Calculated properties

triclinic Al2As5Ga4P (space group P1, no. 1), neutral Al self-interstitial, supercell size: 24 atoms, reference: pure elements
functional: PBEsol+D3(BJ)
remark: doubtful: it includes the strain energy of another functional's geometry
defect formation enthalpy ΔHf: 2.3 eV

orthorhombic LaO6Sc2Y (space group Pmn2_1, no. 31), neutral Sc on the Y site, supercell size: 40 atoms, reference: pure elements
functional: r2SCAN+D3(BJ)
defect formation enthalpy ΔHf: 0.9 eV

orthorhombic Cu2GeTe3 (space group Fdd2, no. 43), neutral Te vacancy (site 3 of 3), supercell size: 24 atoms, reference: pure elements
functional: r2SCAN+SOC
remark: doubtful: it includes the strain energy of another functional's geometry
defect formation enthalpy ΔHf: 1.5 eV

triclinic La8Pt2Ru3 (space group P-1, no. 2), neutral Pt on the La site (next to 2 Pt and 2 Ru), supercell size: 26 atoms, reference: pure elements
functional: HSE
remark: doubtful: it includes the strain energy of another functional's geometry
defect formation enthalpy ΔHf: 0.7 eV

MgCu2SnSe4 (space group I-42m), neutral Mg-on-Cu antisite, 32-atom cell, from the pure elements
functional: SOGGA
remark: doubtful: it includes the strain energy of another functional's geometry
defect formation enthalpy ΔHf: -1.3 eV

orthorhombic Au13Cu3 (space group Amm2, no. 38), neutral Cu vacancy (next to 10 Au and 2 Cu), 32-atom cell, Cu-rich growth conditions
functional: GGA-PBEsol
defect formation enthalpy ΔHf: 0.6 eV

SrRh2SiGe (space group I4mm), neutral Si vacancy, 25-atom cell, from the pure elements
functional: AM05
remark: doubtful: it includes the strain energy of another functional's geometry
defect formation enthalpy ΔHf: 3.6 eV

monoclinic Ge3Si2 (space group C2/c, no. 15), neutral Ge on the Si site (next to 4 Ge), 50-atom cell, Ge-rich growth conditions
functional: HSE
remark: doubtful: it includes the strain energy of another functional's geometry
defect formation enthalpy ΔHf: 0.0 eV

rhombohedral CuHf2InO6 (space group R3, no. 146), neutral Cu vacancy, supercell size: 70 atoms, reference: pure elements
functional: r2SCAN+D3(BJ)
defect formation enthalpy ΔHf: -0.5 eV

monoclinic Ga2IrSr2 (space group C2/m, no. 12), neutral Ga self-interstitial, supercell size: 30 atoms, reference: pure elements
functional: rev-vdW-DF2
remark: doubtful: it includes the strain energy of another functional's geometry
defect formation enthalpy ΔHf: 0.6 eV

monoclinic Al3As2GaN2 (space group Pm, no. 6), neutral Ga vacancy, supercell size: 32 atoms, reference: pure elements
functional: OFR2
remark: doubtful: it includes the strain energy of another functional's geometry
defect formation enthalpy ΔHf: 2.8 eV

cubic MgOSc3 (space group Pm-3m, no. 221), neutral O vacancy, supercell size: 40 atoms, reference: pure elements
functional: OFR2
remark: doubtful: it includes the strain energy of another functional's geometry
defect formation enthalpy ΔHf: 6.8 eV

Cd8S3Se5 (space group P3m1), neutral S vacancy (site 3 of 3), 48-atom cell, from the pure elements
functional: PET-OMAD-S+D3(BJ) (machine-learned potential)
defect formation enthalpy ΔHf: 2.8 eV

Hf10Ge7 (space group P-31m), neutral Hf vacancy (site 2 of 3), 34-atom cell, Ge-rich
functional: PET-MAD-S 1.6 (machine-learned potential)
defect formation enthalpy ΔHf: 0.7 eV

orthorhombic AsGa3In4P6 (space group Imm2, no. 44), neutral In vacancy (site 2 of 4), supercell size: 28 atoms, reference: pure elements
functional: r2SCAN+D3(BJ)
defect formation enthalpy ΔHf: 4.7 eV

hexagonal Ga5InSr5 (space group P-6m2, no. 187), neutral Ga self-interstitial, supercell size: 33 atoms, reference: pure elements
functional: WC
remark: doubtful: it includes the strain energy of another functional's geometry
defect formation enthalpy ΔHf: 0.8 eV

monoclinic CaPbSr2Te4 (space group P2/m, no. 10), neutral Pb vacancy, supercell size: 32 atoms, reference: pure elements
functional: HSE
remark: doubtful: it includes the strain energy of another functional's geometry
defect formation enthalpy ΔHf: 3.7 eV

trigonal GeS3Se3Sn2 (space group P3m1, no. 156), neutral S on the Ge site, supercell size: 36 atoms, reference: pure elements
functional: r2SCAN+D3(BJ)-ATM+SOC
remark: doubtful: it includes the strain energy of another functional's geometry
defect formation enthalpy ΔHf: 1.7 eV

HPbSeBr (space group C2/m), neutral H interstitial, 24-atom cell, from the pure elements
functional: mBEEF
remark: doubtful: it includes the strain energy of another functional's geometry
defect formation enthalpy ΔHf: 1.2 eV

orthorhombic B2GaTa5 (space group Fmmm, no. 69), neutral Ga on the Ta site (14-fold site), supercell size: 32 atoms, reference: pure elements
functional: LDA
remark: doubtful: it includes the strain energy of another functional's geometry
defect formation enthalpy ΔHf: 1.5 eV

orthorhombic GeHfO4 (space group P2_12_12, no. 18), neutral Ge on the Hf site, supercell size: 24 atoms, reference: pure elements
functional: SCAN
remark: doubtful: it includes the strain energy of another functional's geometry
defect formation enthalpy ΔHf: 6.3 eV

Ti2NbMn3 (space group P4/mmm), neutral Ti vacancy, 24-atom cell, from the pure elements
functional: r²SCAN
remark: doubtful
defect formation enthalpy ΔHf: 3.5 eV

hexagonal AgCuLaZn3 (space group P-6m2, no. 187), neutral Cu vacancy, supercell size: 36 atoms, reference: pure elements
functional: r²SCAN
defect formation enthalpy ΔHf: 0.7 eV

hexagonal Al5Ba5In (space group P-6m2, no. 187), neutral interstitial C, supercell size: 33 atoms, reference: pure elements
functional: r2SCAN+SOC
remark: doubtful: it includes the strain energy of another functional's geometry
defect formation enthalpy ΔHf: 1.3 eV